crystal  space group  case  method  result
MoW3S7Se  P3m1  -  r2SCAN+D3(BJ)  lattice parameter along the a axis 3.184 Å; unit-cell parameter c 24.93 Å; crystallographic density D_x 7.213 g cm⁻³; nearest-neighbor distance averaged over all atoms 2.415 Å
V3TaO8  Amm2  +1% uniaxial strain along [010]  DFT (PBEsol)  d_max from V to its first coordination shell 2.027 Å; strain averaged over the two transverse directions -0.438 %
Al3In5P7As  Cm  +3% biaxial strain in the (001) plane  GLLB-SC  computed lowest direct bandgap 2.095 eV
NbZr2HfO8  Pmm2  -1.5% uniaxial strain along [100]  DFT (PBEsol)  total energy per atom referenced to zero strain 2.080 meV/atom; σ_uniaxial (tensile > 0) -4.063 GPa